Formula  System  Functional  Result
hcp lutetium  ε = +2% along [0001], all other strain components zero  PBEsol  density of states within about 0.2 eV of the Fermi energy 1.680 states/eV per atom; mean Fermi speed 3.127 10⁵ m/s; free-carrier plasma energy averaged over all directions 4.262 eV; ħω_p,ab 3.616 eV; c-axis unscreened plasma energy 5.324 eV; direction-averaged ρλ 9.460 10⁻¹⁶ Ω m²
MoSi2-type TaNi2  -  PBE  density of states within about 0.2 eV of the Fermi energy 0.446 states/eV per atom; mean Fermi speed 4.119 10⁵ m/s